[r2SCAN+rVV10] α-cristobalite SiO₂(101) with a single-silanol density of 4.9 nm⁻², loss peak (mostly the symmetric C-H stretch of CH3 bonded to Si) in the infrared difference spectrum (after less before, reacting groups only, field normal to the surface, 20 cm-1 line width) of the step O-SiMe3* + BCl3 → O-BCl2* + SiMe3Cl (earlier: SiMe3(NMe2) binds at O-H and loses NMe2 as HNMe2), 1.6 nm² cell (remark: such values missed their lab check in r2SCAN+rVV10; the product may have lower forms): vibrational frequency in the harmonic approximation = 3010 1/cm
[BEEF-vdW on rev-vdW-DF2 geometries] adsorbate-free NiAl(110), ordered monolayer of the sulfonic acid C18H38O3S (R-SO3H → RSO3* + ½ H2, R = octadecyl), 4.33 molecules per nm², 1 per cell (remark: this kind of calculation missed its lab check; such changes were mostly too negative): work function change upon coating = -1.32 eV
[DD-PBE0 on HSE06 geometries] monoclinic HfO₂ in P2₁/c, no. 14, niobium-silicon pair (Nb_Hf–Si_Hf), charge -1, spin 1, about C1 symmetry, nucleus: Hf with 7 O at 2.05 to 2.27 Å, 3.46 Å from the atom with the most spin (remark: hardly checked against measurements for such a metal; the isotropic part lacks core polarization): isotropic hyperfine coupling constant of ¹⁷⁷Hf = 5.37 MHz, ¹⁷⁷Hf dipolar HFC A_dip (A∥ = A_iso + 2A_dip) = -0.15 MHz
[HSE] tetragonal (P42/nmc) ZrO₂ co-doped with 6.25 at.% Mg and 12.5 at.% Ta (cation basis), stress-free, one quasi-random Zr26Ta4Mg2O64 cell (remark: not checked against measurements; the tetragonal cell is distorted, and is tetragonal only on average): calculated band gap (counting any defect levels) = 5.26 eV
[HSE] β-Ga₂O₃ in C2/m, no. 12, beryllium-zinc pair (Be_Ga–Zn_Ga), in its lowest form at each charge (remark: the supercell may bias an open shell's anisotropy; not checked against measurements): thermodynamic transition level ε(0/-1) relative to the valence band maximum at a hydrostatic volumetric strain of -1.5% = 1.366 eV, thermodynamic transition level ε(0/-1) relative to the valence band maximum at a hydrostatic volumetric strain of +1.5% = 1.506 eV, (0/-1) charge transition level above the VBM at -2% biaxial strain in the (001) plane = 1.256 eV, (0/-1) charge transition level above the VBM at +2% biaxial strain in the (001) plane = 1.566 eV, CTL (0/-1) referenced to the valence band edge at -1% strain, uniaxial loading along [100] = 1.412 eV, CTL (0/-1) referenced to the valence band edge at +1% strain, uniaxial loading along [100] = 1.464 eV
[RPBE on r2SCAN+rVV10 geometries] short-circuited TiN(001)/PbZr₀.₅Ti₀.₅O₃(001)/TiN(001) heterostructure with PbZr₀.₅Ti₀.₅O₃ in the tetragonal P4mm phase, 16 cation planes thick, ending in (Zr,Ti)O2 below and PbO above, ordered alloy, rock-salt TiN strained to fit the film, abrupt single-domain model (remark: not checked against measurements; the electrode is strained by up to 5.5%; sensitive to spin; a band edge may be pinned at the Fermi level; carriers spilled into the film in r2SCAN+rVV10, so barriers and fields reflect a pinned band edge, not the interface; electrons in the film probably pin an interface's barrier; such voltages were far off in lab checks, mostly with the wrong sign): built-in potential at zero displacement field (top minus bottom electron barrier) = 0.15 V
[TASK] As dangling bond (backed by two Ga and one As) with added NH2 near the interface of Al2O3 on As-terminated GaAs(001), 1.2 Å into the GaAs from interface 2, the lower As-terminated (001) face of GaAs against Al2O3 (remark: one site in one model; a lower structure may be missing; the passivant also bonds to other atoms; the same calculation in HSE06 missed its lab check): defect transition level (0/-1) above E_V of GaAs = 1.51 eV, defect transition level (-1/-2) above E_V of GaAs = 1.26 eV
[r2SCAN+rVV10] MoSSe homobilayer with atomic sequence S-Mo-Se-Se-Mo-S from the bottom, on the sliding pathway from AbA BcB to AbA CaC, under a vertical pressure of 2 GPa, sites lettered from the bottom, anions in capitals (remark: not checked against measurements): interlayer shear strength = 721 MPa, monolayer 2D elastic constant C11 = 132.2 N/m, monolayer 2D elastic constant C12 = 31.5 N/m
[r²SCAN] alpha-quartz GeO2 in P3121, F on O's site, net spin 1 μB at charge 0 and 0 μB at charge -1, in a metastable form at charge 0 (remark: one charge is never the lowest (negative U); it has rearranged away from the named sites; this method missed its lab check): acceptor ionization energy (0/-1) = 2.87 eV, (0/-1) charge transition level below the CBM = 1.34 eV
[r²SCAN] In-Ga-Zn oxide (amorphous, 2:3:1 metal atomic ratio), O atom (bonded to 2 In and 2 Ga; to 1 In and 2 Ga without the defect; 3.32 Å from the defect) at interstitial H (charge -1; as a hydroxyl; nearest metals Zn at 2.3 Å, Zn at 2.4 Å, In at 2.6 Å, Ga at 2.6 Å and Ga at 2.7 Å) (remark: such values missed their lab check; a learned potential made the glass; metals trap two of the electrons, and in HSE06 such forms are almost never as stable as charge +1; includes a lasting rearrangement of the glass): ¹⁷O NMR quadrupolar coupling parameter C_Q = -1.08 MHz, quadrupolar asymmetry parameter η_Q = 0.71
[r²SCAN] an O vacancy with added N near the interface of amorphous La2O3 on amorphous SiO2, 1.8 Å into the amorphous La2O3 from interface 1 (remark: one site in one model; a nearby site is lower; a lower state of another sort isn't counted; includes a wider rearrangement of the stack; not checked against measurements): nitrogen binding energy (positive when bound, relative to the free atom) for a charge-conserving reaction at q = +1 = 4.85 eV
[r2SCAN+rVV10] Nb cluster with 4 atoms on Al(111), unreacted with the surface (remark: this method missed its lab check; rests on an intact structure that is metastable against reacting with the surface): total energy difference, heaped or upright configuration minus flat-lying configuration = 0.88 eV
[r²SCAN] interstitial hydrogen close to the interface of o-Hf₀.₅Zr₀.₅O₂(100) with amorphous Al₂O₃, 0.2 Å into the orthorhombic Hf0.5Zr0.5O2 from interface 2, bonded to 1 O at charge +1, bonded to 1 Al at charge -1 (remark: one site in one model; shallow levels aren't counted; its depth differs with its charge): lowest-energy charge state with the Fermi level at the valence-band maximum of orthorhombic Hf₀.₅Zr₀.₅O₂ = 1 e, stable charge q for E_F at the CBM of orthorhombic Hf₀.₅Zr₀.₅O₂ = -1 e
[r²SCAN] Pt in Fm3̄m, no. 225, (311) surface, 15.4 Å slab, relaxed in the 1×1 cell, cut between atomic planes 1.19 Å apart, for the Pt atom 0.85 Å below the outermost atom (remark: a lower, probably false magnetic state was set aside): vertical shift from the bulk lattice site (positive towards the vacuum) = 0.16 Å, lateral displacement relative to the bulk-terminated position = 0.20 Å, Bader charge = 0.00 e, minimum Pt-Pt distance = 2.658 Å
[PBEsol on r2SCAN geometries] Ge interstitial in a-TiO₂, Fermi level at mid-gap (remark: not checked against measurements; a learned potential made the glass): preferred charge state = 4 e
[r²SCAN] Si on Hf's site near the interface of monoclinic HfO2(001) on amorphous SiO2, 1.3 Å into the monoclinic HfO2 from interface 1, at a site bonded to 7 O, Fermi level at the VBM of monoclinic HfO2, against Si and hcp Hf (remark: one site in one model; not checked against measurements): formation energy (q = +2) = 2.39 eV, formation energy (q = +1) = 2.75 eV, formation energy (q = 0) = 3.14 eV, formation energy (q = -1) = 7.75 eV, formation energy (q = -2) = 11.83 eV
[RPBE] Ge3N4 in P63/m, β-Si3N4-type structure, in tension along [0001], other stresses relaxed (remark: the same calculation in r2SCAN missed its lab check): ideal tensile strength (first maximum of the true stress) = 31.1 GPa
[RPBE on r2SCAN geometries] Ti2AlN in P63/mmc, Mn migration by the vacancy mechanism, on Al's site, paired with a vacancy of Al: μ(Mn) at the transition state = 3.38 μB
[RPBE on r2SCAN+rVV10 geometries] Ru/o-ZrO₂/Ru stack in short circuit ((111)-oriented Pca2_1 film, (0001)-oriented metal), 6 cation planes thick, hcp Ru strained to fit the film, abrupt single-domain model, polarization counted from cubic fluorite, with 1/2 O added for each outermost cation at its top interface, polarized toward the top interface (remark: the same calculation in HSE06 missed its lab check): electron Schottky barrier height with polarization pointing away from the interface = 1.50 eV, n-type Schottky barrier with polarisation pointing towards the interface = 1.97 eV, hole injection barrier at the electrode from which the polarization points away = 2.44 eV, p-type Schottky barrier with polarisation pointing towards the interface = 1.97 eV
[r2SCAN+rVV10] Mn substituting for Co at the coincidence interface of Si-terminated CoSi2(111) with two sheets of graphene, substituting for Co 2.4 Å from the interface plane, one solute atom per 1.10 nm², matched at 3:7 surface cells, rotated by 10.9°, graphene strained by 0.1% and 0.1% (remark: not checked against measurements; an idealized interface, with no sites tried inside the graphene): energy change on moving the solute from a substitutional site in bulk CoSi₂ to the segregation site = -0.45 eV
[rev-vdW-DF2 on r2SCAN+rVV10 geometries] borophosphosilicate glass with a 3:2:14 molar ratio of boron to phosphorus to silicon (model composition Si₂₈B₆P₄O₇₅), reaction P=O + H2 → P(H)-OH of one molecule with one P=O bond, at one 1.46 Å bond picked as typical, with the attacked P bonded to 4 O, and the double bond's O to 1 P (remark: barely checked against measurements; the glass is a bond-switching model; probably about 0.2 eV too low, to judge by coupled cluster on molecules): reaction barrier measured from the free molecule and the empty glass = 2.11 eV, activation energy relative to the molecule's lowest-energy state next to the bond = 2.18 eV
[rev-vdW-DF2//r2SCAN+rVV10] otherwise clean InN(11-20), reaction NH3(g) + H* → NH2* + H2(g) (exchange with a surface group; the molecule's H atom bonds to the surface group's H atom, and the rest of the molecule stays on the surface) at a surface In atom, 1.40 nm² cell (remark: not checked against measurements; a higher saddle may lie on the way; a lower path may exist; the barrier may be largely the molecule's release from another site; the saddle covers only a later part of the step): barrier height referenced to the adsorbed state = 1.59 eV, ΔE_TS with reactants at infinite separation as reference = 0.08 eV, overall activation energy, largest rise from any state to a later one, with desorption included = 1.62 eV
[ωB97M-V/SMD//B3LYP-D4] the aqueous cleavage of the Ge-Ge bond of GeH(GeH3)(OH)-GeH3 (a cluster model of germanium) by F⁻ with NH4⁺, 3 further explicit waters, etchant at 1 mol/L, its parts already together, direct path with no adduct (remark: this method missed its lab check; ωB97M-V's barriers for Ge and SiGe are far above those from measured etch rates): gas-phase ΔE_el part of the activation Gibbs energy at 25 °C = 65.8 kJ mol⁻¹, solvation contribution to the Gibbs free energy of activation (implicit solvent, 25 °C) = 12.2 kJ mol⁻¹, ZPE contribution to ΔG‡ at 25 °C = -8.3 kJ mol⁻¹, thermal contribution to the activation enthalpy (excluding zero-point energy) at 25 °C = 0.5 kJ mol⁻¹, −TΔ‡S (25 °C) = 53.7 kJ mol⁻¹
[transition-state theory on PBEsol with r2SCAN+rVV10's prefactor] one In adatom at the A step of Os(0001), the step with a square microfacet (remark: the same calculation in r2SCAN+rVV10 missed its lab check on barriers): hopping rate per path along the step edge, at its foot, at 25 °C = 20000 s⁻¹, hopping rate per path along the step edge, at its foot, at 100 °C = 860000 s⁻¹, hopping rate per path along the step edge, at its foot, at 250 °C = 6.2e+07 s⁻¹, hopping rate per path along the step edge, at its foot, at 400 °C = 6.7e+08 s⁻¹
[HISS] Ga at the Al site near the GaN(0001) interface with Al₂O₃ on top, 1.7 Å into the amorphous Al2O3 from interface 1, the Ga face, (0001), of GaN against Al2O3, at a site bonded to 5 O (remark: one site in one model; shallow levels aren't counted; includes a wider rearrangement of the stack): equilibrium defect charge state across the full band gap of GaN = 0.00 e
[DFT-LDA] polar orthorhombic (Pca21) HfO₂ with Y on 6.25% of the cation sites and H on 3.12% of the anion sites, stress-free, one quasi-random Hf30Y2O62H2 cell, uniform polarization reversal with oxygen crossing the cation planes, through Pbcm (remark: not checked against measurements): transition-state energy for polarization switching, relative to the initial polar state = 151.1 meV per formula unit, end-point energy difference of the switching path (final minus initial) at fixed dopant arrangement = -0.1 meV per formula unit, half the switched polarization along c = 66.4 μC cm⁻²
[HSE] wurtzite ZnO in P63mc, Sb on Zn's site, net spin 0 μB at charge +3 and 1 μB at charge +2, in a metastable form at charge +2 (remark: one charge is never the lowest (negative U); such values missed their lab check): relaxation energy in charge state +3, from the equilibrium geometry of charge state +2 = 1.00 eV, Huang–Rhys factor in charge state +3, starting from the geometry of charge state +2 = 18, accepting-mode phonon energy ħΩ for charge state +3, along the +3/+2 configuration coordinate = 52 meV, accepting-mode phonon energy ħΩ for charge state +2, along the +3/+2 configuration coordinate = 37 meV, photoluminescence linewidth at 0 K for recombination of a valence-band hole with the defect in charge state +2 = 0.56 eV
[rev-vdW-DF2] reaction CO* → C* + O* on Al/Co-terminated CoAl(110) precovered with 6.6 O per nm², 0.91 nm² cell: length of the breaking C-O bond in the transition state = 1.74 Å, TS imaginary mode frequency with a frozen slab (absolute value) = 409 1/cm, total net Bader charge of the adsorbed species in the TS geometry = -1.99 e, zero-point vibrational energy correction to the forward reaction barrier = -0.07 eV
[harmonic transition-state theory on optB88-vdW//rev-vdW-DF2] HCOOH* → HCOO* + H* on Ru(0001) already carrying 5.9 × 10¹⁴ CH₃/cm², 1.02 nm² cell (remark: the same calculation in rev-vdW-DF2 missed its lab check on clean surfaces' barriers; any barrier to entering the layer is left out): log10 of the reactive sticking coefficient at 300 °C, neglecting site blocking by the layer = 0.0
[HSE] o-Hf₀.₅Zr₀.₅O₂(100) on a-SiO₂, O atom (bonded to 1 Si at 1.61 Å and 1 Hf at 2.15 Å with an angle of 125°; 6.3 Å from the defect's centre; 0.7 Å into the amorphous SiO2 from the interface) at interstitial H (charge -1; 0.4 Å into the amorphous SiO2 from the interface) in a stack (remark: one small model of the interface; the alloy is an ordered stand-in): q_O (IAO, ground state) = -0.91 e
[r2SCAN+rVV10] amorphous SiOₓ with x = 1.75 (modelled as Si40O70), one N2 molecule, at one cell's bottleneck, in a ring of 7 Si and 7 O atoms, centred 1.96 Å from the nearest atom of the undisturbed glass, closest contact N to O 2.54 Å, at the transition state (remark: the glass is a bond-switching model): highest harmonic frequency of the guest (host atoms fixed) = 2480 1/cm, rigid-host harmonic frequency ω of guest mode 2 (in descending order of frequency) = 290 1/cm, 3rd highest harmonic vibrational wavenumber of the guest in the rigid glass = 260 1/cm, 4th highest harmonic frequency from the guest-only partial Hessian = 180 1/cm, 5th highest harmonic frequency from the guest-only partial Hessian = 140 1/cm
[DD-RSH-CAM] orthorhombic Ta₃N₅, rhenium substituting for tantalum (Re_Ta), on the 8f site with 6 N neighbours at a mean 2.09 Å (remark: spin-orbit coupling matters here, and is left out; less sure for a partly filled d or f shell): (+2/+1) charge transition level above the VBM = 1.34 eV, (+2/+1) charge transition level below the CBM = 0.97 eV, (+1/0) charge transition level above the VBM = 1.67 eV, donor ionization energy (+1/0) = 0.64 eV, acceptor ionization energy (0/-1) = 1.97 eV, (0/-1) charge transition level below the CBM = 0.34 eV